diamond cubic Si, point defect Re_i, charge -1, spin 1, about Td symmetry, nucleus: Si with 4 Si at 2.35 to 2.36 Å, 4.49 Å from the atom with the most spin, mean of 12 alike by r2SCAN on HSE06 geometries (remark: sensitive to the k-mesh) -> Voronoi atomic spin population ρ 0.012 electrons
alpha-BeO, point defect Cr_Be, orientation-averaged, defect charge -1, spin moment 5 μB, concentration 1·10²⁰ cm⁻³, neglecting scattering by free electrons and holes by r2SCAN + T-matrix and Boltzmann transport (remark: this method missed its lab check on dopants that give free carriers; leaves out scattering by the defect's spin or reorientation) -> phonon thermal conductivity at 300 K with the defect's mass mismatch but unchanged force constants 198 W/mK
KHg intermetallic [P-1, triclinic], crystal structure from r²SCAN, cell edges a, b, c in order of increasing length by PBEsol + Boltzmann transport with a constant mean free path (remark: the same calculation in r2SCAN missed its lab check; a component's sign depends on the scattering that is assumed; so anisotropic that a polycrystal's value can lie far from the mean) -> ordinary Hall effect (OHE) coefficient averaged over orientations at 295 K (weak field, negative for electrons) -2.95 ×10⁻¹⁰ m³/C
beta-Si3N4, point defect Ge_N, charge +2, spin 1/2, on the N site with 3 Si at a mean 1.73 Å, about C1 symmetry, nucleus: Si with 3 N at 1.69 to 1.72 Å and 1 Ge at 2.23 Å, 2.23 Å from the atom with the most spin by r2SCAN on HSE06 geometries (remark: this charge is never the stable one; the isotropic part lacks core polarization) -> isotropic HFCC of ²⁹Si -16.1 MHz, b(²⁹Si) (A∥ = a + 2b) -3.84 MHz
rutile TiO2 with 2 Sc for Ti and 1 O vacancy in 8 formula units, lowest arrangement found, (101) film clamped to the lattice of MoO2, space group P1, the ideal rutile cell's axes by r2SCAN+rVV10 (remark: not checked against measurements) -> lattice parameter along the a axis 4.620 Å, b 4.851 Å, lattice parameter c 3.031 Å, V/f.u. 33.87 Å^3, maximum deviation from 90° of the angles between lattice vectors 3.9 °
the reaction H2O* → OH* + H* on Al/Ni-terminated NiAl(110) by harmonic transition-state theory on rev-vdW-DF2 (remark: this method missed its lab check on barriers) -> log10(k1/s⁻¹), forward step, T = 200 °C 8.0, log10(k1/s⁻¹), forward step, T = 300 °C 8.8, log10(k1/s⁻¹), forward step, T = 400 °C 9.3, log10 of the reverse rate constant in s⁻¹ at 300 °C, per site at unit coverages 4.0, log10 of the reaction probability per incident gas molecule at 300 °C -2.0
wurtzite AlN with Mg on 16.7% of the cation sites and Ta on 8.33% of the cation sites, (0001) film at +2% biaxial strain, one quasi-random Al36Mg8Ta4N48 cell, uniform polarization reversal through the layered hexagonal structure by PBEsol (remark: the same calculation in r2SCAN+rVV10 missed its lab check; real films switch at far lower fields) -> homogeneous-switching coercive field from the path's steepest slope, forward 17.1 MV/cm, ideal coercive field from the steepest point of the switching energy profile, backward 15.6 MV/cm
amorphous phase of In-Ga-Zn-O with 2:1:2 cation stoichiometry, O atom (bonded to 1 In and 3 Zn; 3.31 Å from the defect) at an O vacancy (charge +2; the missing O was bonded to 3 In; nearest metals In at 2.2 Å, In at 2.9 Å, In at 3.0 Å, Zn at 3.1 Å and Ga at 3.6 Å) by HSE06 on r2SCAN geometries (remark: such values missed their lab check; a learned potential made the glass) -> ¹⁷O QCC (C_Q) -4.62 MHz
hydroxylated monoclinic ZrO2(-111), with 4.5 bridging OH per nm², reaction O-H* + Hf(NO3)4 → O-Hf(NO3)3* + HNO3, 1.33 nm² cell, gas at 10 Pa by transition-state theory on r2SCAN+rVV10 (remark: this method missed its lab check on sticking probabilities; a higher saddle may lie on the way; a lower path may exist; includes a rearrangement of the surface; the adsorbed molecule has a nearly broken bond; the saddle may be that of another motion) -> Arrhenius activation energy for reaction from the adsorbed state (250 °C) 1.69 eV, log₁₀ of the Arrhenius prefactor for the surface reaction starting from the adsorbed state, in s⁻¹, at 250 °C 13.2, base-10 logarithm of the unimolecular rate constant from the adsorbed state in s⁻¹ at 250 °C -3.0
the aqueous cleavage of the Si-Si bond of SiH(OH)-SiH2 in the ring SiH(OH)(SiH2)3 (a cluster model of amorphous silicon) by water, 3 further explicit waters, in pure water, direct path with no adduct by r2SCAN-D4/SMD//B3LYP-D4 (remark: this method missed its lab check) -> relative Gibbs energy of the pre-reactive complex (25 °C, separated reactants as zero) 12.4 kJ/mol, G_rel of TS1 (Si-O formation, Si-Si scission, H transfer, T = 25 °C, isolated reactants as zero) 61.7 kJ/mol, Gibbs free energy of the intermediate (bond cleaved, new group on the central atom) relative to the separated reactants at 25 °C 15.1 kJ/mol, ΔG(separated reactants → TS2) at 25 °C with 2 H transfers in TS2 14.4 kJ/mol, free energy of the product complex with respect to the isolated reactants at 25 °C -123.0 kJ/mol
atomic nitrogen on the bare Ni(111) surface, areal density of adsorbates: 1.20 nm⁻² by r2SCAN+rVV10 (remark: this method missed its lab check) -> adsorption energy E_ads (negative = exothermic) -5.01 eV, E_ads (vs. ½ N2) -0.21 eV
step NH3* + Br* → NH2* + HBr* on the Si-terminated (111) facet of the C54 phase of TiSi2 by optB88-vdW//rev-vdW-DF2 (remark: the same calculation in rev-vdW-DF2 missed its lab check) -> reaction barrier referenced to the separately adsorbed reactants 1.09 eV
wurtzite ZnO, point defect P_Zn, 1×10²⁰ cm⁻³ of defects in the +3 charge state, neglecting phonon-carrier scattering by PBEsol (partly with r2SCAN force constants) + T-matrix and Boltzmann transport (remark: the same calculation in r2SCAN missed its lab check on dopants that give free carriers; the defect's scattering is probably a little low) -> mode-averaged phonon-defect scattering rate at 1.5 THz with only the interatomic force constants (IFCs) perturbed 10 ns⁻¹, mode-averaged phonon-defect scattering rate at 2 THz with only the interatomic force constants (IFCs) perturbed 160 ns⁻¹, mode-averaged phonon-defect scattering rate at 3 THz with only the interatomic force constants (IFCs) perturbed 130 ns⁻¹, mode-averaged phonon-defect scattering rate at 4 THz with only the interatomic force constants (IFCs) perturbed 120 ns⁻¹
isolated Ga⁰–Sr⁰ atom pair, lowest unrestricted SCF solution located by scalar-relativistic r2SCAN -> expectation value of the S² operator with the atoms 2 Å apart 3.76, expectation value of the S² operator with the atoms 2.2 Å apart 3.75, expectation value of the S² operator with the atoms 2.4 Å apart 3.75, expectation value of the S² operator with the atoms 2.6 Å apart 3.75
short-circuited IrAl(001)/Al0.67Sc0.33N(0001)/IrAl(001) capacitor with a wurtzite film and Ir-terminated electrodes, 8 cation planes thick, ordered alloy with zigzag chains of the rarer cation, CsCl-type IrAl strained to fit the film, abrupt single-domain model, planes counted from the interface that the polarization points away from by r2SCAN+rVV10 (remark: not checked against measurements; the electrode is strained by up to 5.7%) -> cation–anion polar displacement along the film normal in cation plane 1 0.44 Å, cation–anion polar displacement along the film normal in cation plane 2 0.49 Å, cation–anion polar displacement along the film normal in cation plane 3 0.49 Å, cation–anion polar displacement along the film normal in cation plane 4 0.49 Å, cation–anion polar displacement along the film normal in cation plane 5 0.49 Å, cation–anion polar displacement along the film normal in cation plane 6 0.49 Å
substitutional N at the O site in amorphous InGaZnO4 quenched at 3 K/ps, site bonds in the undoped host: Ga–O 1.87 Å, Zn–O 2.06 Å, In–O 2.12 Å, EF = E_VBM + Eg, atomic references ½N2 and ½O2 by HSE06 (remark: a learned potential made the glass; not checked against measurements, and a related check on crystals missed; one site in one model) -> E_f (q = +1) 5.45 eV, E_f (q = -1) 3.31 eV
amorphous phase of In-Ga-Zn-O with 5:1:3 cation stoichiometry, Zn atom (bonded to 4 O; 2.55 Å from the defect) at an O vacancy holding two H (charge +2; as one H on metal and a hydroxyl; the missing O was bonded to 3 In and 1 Ga; nearest metals Ga at 1.8 Å, In at 2.3 Å, In at 2.3 Å, In at 2.3 Å and In at 3.5 Å) by HSE06 on r2SCAN geometries (remark: such values missed their lab check; a learned potential made the glass) -> ⁶⁷Zn NQCC (C_Q) 36.7 MHz
amorphous In-Zn-O with In:Zn = 1:1, O atom (neighbours Zn at 1.91 Å (which has 4 O), Zn at 2.00 Å (4 O), In at 2.11 Å (6 O); 2.09 Å from the defect) at an O vacancy holding one H (charge +1; as H on metal; the missing O was bonded to 1 In and 3 Zn; nearest metals Zn at 1.7 Å, In at 2.2 Å, Zn at 2.4 Å, Zn at 2.5 Å and In at 3.3 Å) by HSE06 ΔSCF on r2SCAN geometries (remark: not checked against measurements; a learned potential made the glass; without the cell's charged background, about 0.2 eV higher per unit of positive charge) -> O 1s XPS binding energy shift vs. the mean over O atoms in the defect-free film -0.46 eV
clean Ru(0001) surface, reaction AlMe3 → C3H8Al* + H* (by C-H scission; AlMe3 = trimethylaluminium) at a full inhibitor layer of bis(dimethylamino)dimethylsilane (bound by SiMe2(NMe2)2 → SiC6H17N2* + ½ H2; 1.9 per nm²), 1.57 nm² surface unit cell by optB88-vdW//r2SCAN+rVV10 (remark: not checked against measurements; an unconfirmed saddle; other bonds change too; the inhibitors move aside, over an unknown barrier) -> ETS relative to the separated reactants -0.34 eV, Ea from the adsorbed state 0.74 eV, transition-state energy difference between the inhibited and uninhibited surfaces (inhibited − uninhibited, each at its best site) 0.76 eV
solid Ni(C4H10O2PS2)2 (C4H10O2PS2 has SMILES CCOP(=S)([S-])OCC), molecular crystal, space group P21/c, Z = 2 in the primitive cell by rev-vdW-DF2 (remark: this method missed its lab check on differences between like compounds) -> Δ_subE_ZPE -3.7 kJ/mol
cubic perovskite SrTiO3, point defect Si_O by DD-RSH-CAM (remark: the perfect host is probably unstable at 0 K; this charge state isn't settled) -> r_min(Si–Ti), charge state q = -2 2.21 Å, Si off-site displacement, q = -2 0.15 Å
rutile MgF2 [P42/mnm], Zr on Mg's site by r2SCAN with HSE06 band edges (remark: less sure for a partly filled d or f shell; an unsure finite-size correction; the host's gap may be too narrow) -> (+2/+1) CTL above the VBM 5.26 eV, (+2/+1) CTL below the CBM 4.21 eV
formation of Al(CH3CH(CH2)CH3)Cl* and CH3CH(CH2)CH3* from Al(CH3CH(CH2)CH3)2Cl* on the RuAl(100) slab terminated by Al atoms by r2SCAN+rVV10//rev-vdW-DF2 (remark: the same calculation in rev-vdW-DF2 missed its lab check) -> activation energy from the adsorbed reactant 1.09 eV, transition-state energy relative to the gas-phase reactant -1.08 eV
gas-phase reaction Sn(tBu)(NMe2)3 + HF → Sn(tBu)F(NMe2)2 + HNMe2 by transition-state theory on PBE0-D3(BJ) (remark: not checked against measurements; the reactants first form a complex; the barrier from the reactants' complex may be much higher; at the collision or kT/h limit) -> log10 k_eff (s⁻¹) per molecule at 100 Pa co-reactant pressure and 400 °C 6.9